First-principles data

With r2SCAN ΔSCF, we obtain for a native C interstitial neighboring a vanadium substitutional on Si in 4H-silicon carbide [No. 186] (4H polytype, charge -1, on the Si site with 4 C at 1.88 to 1.89 Å and the C site with 4 Si at 1.89 Å, atom: C with 1 C at 1.39 Å and 1 V at 1.63 Å, part of the defect) (remark: such values missed their lab check) a C 1s core-level shift with respect to the site-averaged pristine bulk value of -1.33 eV, an initial-state C 1s binding-energy shift with respect to the C site average in the pristine crystal of -0.90 eV and a final-state term of the C 1s CLS (referenced to the mean of all C sites in the defect-free bulk) of -0.43 eV.
With r2SCAN meta-GGA, we obtain for a Ga atom (bonded to 5 O; 3.99 Å from the defect) at an O vacancy (charge 0; the missing O was bonded to 3 Ga; nearest metals Ga at 1.4 Å, Ga at 1.5 Å, Ga at 2.3 Å, Ga at 3.3 Å and Ga at 3.3 Å) in glassy Ga₂O₃ (remark: not checked against measurements; a learned potential made the glass; with the core hole its sign may differ) a Ga 1s BE shift (initial state only) vs. mean Ga BE of the defect-free film of -0.04 eV and a Ga 1s binding energy shift in the initial-state approximation, relative to the same atom without the defect of -0.06 eV.